Computed values

At the r²SCAN-D4//ωB97X-D3(BJ) level, the gas-phase reaction MoO2Br2 + Si(OOH)(OSiH3)3 → MoO(OOSi(OSiH3)3)(OH)Br2 (second reactant: a molecular model of a hydroperoxide; surface modeled: silica) (remark: not checked against measurements; another of the model's groups binds in the highest saddle, which may lie too low) shows a H(TS) − H(separated reactants) at 298 K on the singlet (S = 0) surface of 36.6 kJ mol⁻¹. At the ωB97M-V//ωB97X-D3(BJ) level, gaseous WO2Cl (name: chlorodioxotungsten) shows a W(5d) character of the attached electron's orbital at the anion's equilibrium geometry of 61 %, a W(6s) character of the attached electron's orbital at the anion's equilibrium geometry of 34 %, an O(2p) character of the attached electron's orbital at the anion's equilibrium geometry of 4 % and a √⟨r²⟩ of the excess-electron orbital at the anion's equilibrium structure of 1.6 angstrom. According to r²SCAN molecular dynamics, one impact of a neutral 25 eV Ar atom on bare W(110) (incident along the normal, aimed at a point 0.1 Å from the middle of the widest gap between the top atoms, on a line that passes 1.57 Å from W at the top and 1.73 Å from W at the top, slab at 0 K, depths below the host's highest atom, negative above it) (remark: one trajectory, not a mean) has a distance of the incident particle from the nearest target atom 1.2 fs into the simulation of 4.27 angstrom, a distance of the incident particle from the nearest target atom 7.1 fs into the simulation of 3.67 angstrom, a distance of the incident particle from the nearest target atom 13 fs into the simulation of 3.10 angstrom, a distance of the incident particle from the nearest target atom 19.1 fs into the simulation of 2.56 angstrom, a distance of the incident particle from the nearest target atom 25.4 fs into the simulation of 2.09 angstrom and a distance of the incident particle from the nearest target atom 33 fs into the simulation of 1.81 angstrom. According to LAK on r²SCAN geometries, a Zn atom (bonded to 4 O; 2.98 Å from the defect) at interstitial H (charge -1; as H on metal; nearest metals Ga at 1.7 Å, Ga at 1.8 Å, In at 2.7 Å, Zn at 3.0 Å and Ga at 3.3 Å) in amorphous In-Ga-Zn oxide (In:Ga:Zn = 2:1:2) (remark: such values missed their lab check; a learned potential made the glass; usually not the lowest form at this charge) has a ⁶⁷Zn NQCC (C_Q) of -30.3 MHz. According to r²SCAN on r²SCAN+rVV10 geometries, a surface In atom (bonded to 4 O, and to N of the adsorbate; 1.1 Å below the adsorbate-free surface's top heavy atom) beside intact adsorbed Sn(NMe2)4 on pristine surface of amorphous InGaZnO4 (at a coverage of 0.86/nm²) (remark: one small patch, and a learned potential made the glass) has a ground-state partial charge on In from Bader analysis of 1.83 e and a final-state Bader charge of In, including the core-hole charge of 2.24 e. At the r²SCAN ΔSCF level, the O atom (of those within 4 Å) whose 1s level changes most at an O vacancy holding one H (charge +1) in Ga2O3 in the amorphous phase (remark: not checked against measurements; a learned potential made the glass; some sites include a lasting rearrangement of the glass) shows an O 1s binding energy shift scatter (1σ, 12 sites) of 0.53 eV. According to transition-state theory on r²SCAN+rVV10, the reaction [C4H10Si]H* + MoCl5 → [C4H10Si]MoCl4* + HCl at a full inhibitor layer of butylsilane (bound by SiH3(nBu) + H* → SiC4H11* + H2; 2.7 per nm²), less one molecule per cell, on amorphous Al2O3 with 7.2 OH per nm² (1.11 nm² cell, gas at 10 Pa) (remark: not checked against measurements; one patch of a glass that a learned potential made; the slab has a lower form; with estimated vibrations) has a log10 of the site-normalised net rate (s⁻¹) at 250 °C, parallel reactions not considered of 0.7, a log10 of the site-normalised net rate (s⁻¹) at 400 °C, parallel reactions not considered of 0.4 and a log10 of the site-normalised net rate (s⁻¹) at 550 °C, parallel reactions not considered of 0.3. According to ωB97M-V//ωB97X-D3(BJ), the gas-phase dissociation SiH2(SiMe3)⁻ → SiH2 + SiMe3⁻ (remark: not checked against measurements) has a 0 K dissociation energy of 3.16 eV. According to PBE0-D3(BJ)//ωB97X-D3(BJ), the gas-phase dissociation NHMe → CH2=NH + H (parent molecule: methylaminyl radical) (remark: not checked against measurements) has a 0 K bond dissociation energy of 1.45 eV. According to HSE, Cr_Si in sinoite (Si2ON2) (remark: less sure for a partly filled d or f shell; the host's gap may be too narrow; this method missed its lab check) has a (+/0) thermodynamic transition level above the valence band edge of 0.79 eV, a (+/0) thermodynamic transition level below the conduction band edge of 5.81 eV, a (0/−) thermodynamic transition level above the valence band edge of 3.31 eV, a (0/−) thermodynamic transition level below the conduction band edge of 3.29 eV, a (−/2−) thermodynamic transition level above the valence band edge of 5.09 eV and a (−/2−) thermodynamic transition level below the conduction band edge of 1.51 eV. At the PBE0-D3(BJ)/SMD//B3LYP-D4 with 12 explicit outer waters level, the aqueous equilibrium C3H7NO3 ⇌ C3H6NO3⁻ + H⁺ (ligand, in any protonation state: L-serinate) (remark: the method's mean absolute error on like measurements is 1.6 log units) shows an acid dissociation exponent at 25 °C of 8.3. At the r²SCAN+rVV10//rev-vdW-DF2 level, the reaction HCOOH* → HCO* + OH* on Ru(0001) precovered with 1.3 (EtCp) per nm² (surface cell area 1.59 nm²) (remark: the same calculation in rev-vdW-DF2 missed its lab check on clean surfaces' barriers; any barrier to entering the layer is left out) shows a transition-state energy referenced to the vapour-phase reactant of -0.78 eV. According to PBEsol on rescaled r²SCAN geometries, a self-supporting film (orientation (0001), thickness 4.93 nm) of hexagonal MoP [#187] (31 atomic planes, both outermost planes Mo, [1-100] transport at 300 K) (remark: not checked against measurements) has a ballistic conductance per unit width of 38.7 G₀/nm, a ballistic conductance per unit cross-sectional area of 0.612 ×10¹⁵ S/m², a ballistic G/A as a fraction of the bulk value of 0.987 and a σ/σ_bulk (same constant τ) of 0.778. According to ωB97M-V//r²SCAN+rVV10, CO2 on an initially clean (100) surface of MgO (associative (non-dissociative) adsorption at 0.71 nm⁻²) has an E_slab+ads − E_slab − E_ads,free of -0.75 eV. At the r²SCAN+rVV10 level, an isolated slab with 8 metal-atom layers built from bulk ferroelectric Pca21 HfO2 in the (110) orientation (pristine surfaces, 2×1 in-plane supercell, bulk polarization along c) (remark: not checked against measurements) shows an eff. coordination no., cation layer 1 from the surface, avg. of both faces of 5.3, an eff. coordination no., cation layer 2 from the surface, avg. of both faces of 6.7, an eff. coordination no., cation layer 3 from the surface, avg. of both faces of 6.9 and an eff. coordination no., cation layer 4 from the surface, avg. of both faces of 6.8. According to r²SCAN+rVV10, atomic O adsorbed on GaN(0001), with H on three in four of the top Ga atoms (surface coverage 0.95 /nm²) (remark: the slab has an unscreened polarization field; at best metastable, as a reacted form is lower in r2SCAN+rVV10; a bond of the surface opens) has a net Bader charge of the adsorbate of -0.83 e, an adsorption-induced change in vacuum level, ΔE_vac of 0.12 eV and an absolute value of the Hirshfeld magnetic moment on the adsorbate of 0.00 μB. At the r²SCAN+rVV10 on rescaled r²SCAN geometries level, N trapped at a vacancy of Al in RhAl [Pm-3m] (N next to 4 Al and 1 Rh, one Rh atom moved from its own site to a site of Al, including the vacancy's formation, N taken from NH3 with release of H2, removed Al referred to the pure element) (remark: not checked against measurements) shows a solution energy E_sol excluding zero-point energy of 5.81 eV and a ΔE_sol (with r2SCAN ZPE correction) of 5.39 eV. According to r²SCAN+rVV10, rock salt Al0.83Sc0.17N with Ga on 8.33% of the cation sites (stress-free, one quasi-random Al36Sc8Ga4N48 cell) has an average effective coordination number of Al of 5.9, an average length of bonds to Al of 2.047 angstrom, an average effective coordination number of Sc of 5.9, an average length of bonds to Sc of 2.144 angstrom, an average effective coordination number of Ga of 5.9 and an average length of bonds to Ga of 2.086 angstrom. According to TASK, a-Al2O3/a-In3GaZn2O8 interface with a nearby oxygen vacancy (0.4 angstroms inside the Al2O3 (amorphous) from interface 2) (remark: one site in one model; a metastable level in HSE06; includes a wider rearrangement of the stack; the same calculation in HSE06 missed its lab check) has an ε(+1/0) − E_VBM, a-In3GaZn2O8 of 1.45 eV. According to r²SCAN on r²SCAN+rVV10 geometries, a surface Co atom (bonded to 7 Si, and to N of the adsorbate; 0.6 Å below the adsorbate-free surface's top heavy atom) beside intact adsorbed Co(CO)3(NO) on bare CoSi2(111), ending in a Si-Co-Si trilayer (coverage 0.91 per nm²) (remark: at best metastable, as a reacted form is lower) has a ground-state partial charge on Co from Bader analysis of -0.75 e and a final-state Bader charge of Co, including the core-hole charge of -0.53 e. At the r²SCAN-D4//ωB97X-D3(BJ) level, the gas-phase insertion NbI5 + SiH2 → Nb(SiH2I)I4 (remark: the same calculation in ωB97M-V missed its lab check on transition metals' reaction enthalpies; the bond is only partly broken in the product) shows a H(products) − H(reactants) at 298 K of -244.2 kJ mol⁻¹. At the PBEsol on r²SCAN geometries level, the model's only Ti atom bonded to five N in the electrode in a stack of TiN(001)/a-Al2O3/TiN(001) stack (remark: atoms' shifts narrowly missed their lab check; one small model of the interface; the stack has a lower, rebuilt form) shows an initial-state Ti 2p CLS vs. the electrode-interior average of 0.04 eV. At the RPBE//r²SCAN+rVV10 level, the reaction OH* + BuPO3H2 → O2P(OH)Bu* + H2O (BuPO3H2 = butylphosphonic acid) on disordered RuO2/Ru(0001) with 3.8 OH nm⁻², a stand-in for ruthenium's native oxide (1.57 nm² supercell) (remark: not checked against measurements; its electronic state is in doubt; one patch of a glass that a learned potential made; the path is probably at a poor site) shows a reaction energy from the separated reactants to the adsorbed products of 0.22 eV, a reaction energy including product desorption, relative to the separated reactants of 0.65 eV and a reaction energy for desorption of the gaseous product of 0.43 eV. According to r²SCAN, the (111) coherent twin boundary with a cation twin plane in cubic PbSe [#225] (with a periodicity of 28 Å) (remark: not checked against measurements; a shift away from the gap comes only from the repetition) has a calculated BGN of -0.021 eV, a valence band maximum relative to that of the perfect crystal of -0.045 eV and a conduction band minimum relative to that of the pristine bulk of -0.024 eV. At the r²SCAN level, a Zn atom (bonded to 5 O; 3.12 Å from the defect) at interstitial H (charge -1; as a hydroxyl; nearest metals In at 2.7 Å, In at 2.8 Å, In at 2.9 Å, In at 3.0 Å and Zn at 3.1 Å) in amorphous In-Ga-Zn oxide (In:Ga:Zn = 3:1:1) (remark: not checked against measurements; a learned potential made the glass; metals trap two of the electrons, and in HSE06 such forms are almost never as stable as charge +1; includes a lasting rearrangement of the glass; without the cell's charged background, about 0.2 eV higher per unit of positive charge; with the core hole its sign may differ) shows an initial-state Zn 1s core-level shift (CLS) from the mean Zn binding energy in the defect-free film of -0.19 eV and a Zn 1s binding energy shift in the initial-state approximation, relative to the same atom without the defect of 0.13 eV. According to B2GP-PLYP-D3(BJ)//ωB97X-D3(BJ), gaseous MoCp2(NH2)2⁻ (doublet, anion of: diamidobis(cyclopentadienyl)molybdenum) (remark: a ground state's spin is unsure) has a quartet–doublet electronic energy gap (EQ − ED) of 0.26 eV. According to r²SCAN, Al/Ta co-substituted Pca2₁ Hf0.5Zr0.5O2 (Al on 12.5% of cation sites, Ta on 12.5% of cation sites) (fully relaxed (zero stress), one Hf12Zr12Al4Ta4O64 SQS realization, single ferroelectric domain, Voigt axes 1 ∥ long lattice vector and 3 ∥ P counted from fluorite) (remark: not checked against measurements; the polar phase is strongly distorted) has an e31 of -5.60 C m⁻², an e32 of -2.39 C m⁻², an e15 of -0.86 C m⁻² and an e24 of -0.13 C m⁻². According to PBEsol on r²SCAN+rVV10 geometries, V_O point defect at the 180° DW on (110) in o-Hf0.5Zr0.5O2 (Pca2_1) (with the tetragonal pattern reversed and the polar layers in register, cations ordered in planes that alternate along c, charge 0, defect at (0.25, 0.25, 0.25) of the non-polar parent's cell, 4-fold O site, one defect per 74 Å² of wall, wall moving with oxygen crossing the cation plane) (remark: not checked against measurements; depends on the cell's width) has an energy barrier for the DW to step through the point defect, easy direction of motion of 0.217 eV, an Ea for the wall step through the defect, harder direction of 0.276 eV, a highest overall energy barrier for domain-wall motion past the defect in the easier direction of 0.306 eV, an overall activation energy for the domain wall to cross the defect, harder direction of 0.339 eV and a DW migration barrier, defect-free, same wall area of 0.256 eV. According to DD-PBE0 on HSE06 geometries, Mg_In in cubic In2O3 (charge +1, spin 1, on the In site with 6 O at a mean 2.19 Å, about C1 symmetry, nucleus: In with 6 O at 2.13 to 2.20 Å, 2.2 Å from the atom with the most spin) (remark: a lower, rearranged state exists; the isotropic part lacks core polarization) has an isotropic part of the ¹¹⁵In hyperfine interaction of -59.2 MHz and a b(¹¹⁵In) (A∥ = a + 2b) of -1.48 MHz. At the ωB97X-D3(BJ) level, the transition state of the gas-phase reaction Al(CH3CH(CH3)O)(CH3)2 + Si(CH3)(OSiH3)3 → Al(CH3)3 + Si(OSiH3)3(OCH(CH3)2) (singlet path; second reactant: a molecular model of a methyl; surface modeled: a low-k organosilicate) (remark: another of the model's groups binds in the highest saddle, which may lie too low) shows an Al···O separation in the bond undergoing cleavage of 1.80 angstrom, a Mayer bond index of the breaking Al···O bond of 0.69, a Si···C separation in the bond undergoing cleavage of 2.02 angstrom, a Mayer bond index of the breaking Si···C bond of 0.83, a r(Al–C) for the bond being formed of 2.27 angstrom and a BO_Mayer(Al–C) of the forming bond of 0.40. At the r²SCAN ΔSCF on HSE06 geometries level, a Hf atom (bonded to 6 O at 2.05 to 2.10 Å; 2.3 Å from the defect's centre; 4.2 Å into the orthorhombic Hf0.5Zr0.5O2 from the interface) at an O vacancy (charge +2; 3.0 Å into the orthorhombic Hf0.5Zr0.5O2 from the interface) in a stack of orthorhombic Hf0.5Zr0.5O2(100) on amorphous SiO2 (remark: atoms' shifts narrowly missed their lab check; one small model of the interface; the alloy is an ordered stand-in; the frozen core made Hf's shifts 21% too large in test molecules) shows a core-level Hf 4f binding-energy shift (relative to the mean line inside the orthorhombic Hf0.5Zr0.5O2 without the defect) of 0.26 eV. According to r²SCAN, an In atom (bonded to 6 O; 2.74 Å from the defect) at interstitial H (charge +1; as a hydroxyl; nearest metals Zn at 2.2 Å, Zn at 2.3 Å, In at 2.7 Å, In at 2.7 Å and In at 2.8 Å) in amorphous In-Ga-Zn oxide (In:Ga:Zn = 4:1:1) (remark: not checked against measurements; a learned potential made the glass; includes a lasting rearrangement of the glass; without the cell's charged background, about 0.2 eV higher per unit of positive charge; with the core hole its sign may differ) has an initial-state In 1s core-level shift (CLS) from the mean In binding energy in the defect-free film of 0.55 eV and an In 1s binding energy shift in the initial-state approximation, relative to the same atom without the defect of 0.12 eV.